DFT results

Crystal; Space group; Case; Functional; Result
Cd1 Cl4 K2; C2/m, #12; Br atom occupying a Cl lattice site (Br_{Cl}) (next to 2 Cd), substituted fraction x = 1/16; HSE06; "calculated width of the largest electronic gap close to EF 4.867 eV; calculated electronic gap between occupied and empty levels 4.867 eV"
C1 N1 Ti1 V1; R3m, #160; O atom occupying a N lattice site (O_{N}) (next to 6 Ti), substituted fraction x = 1/8; optPBE-vdW; DOS within ~0.4 eV of EF 0.508 states/eV per atom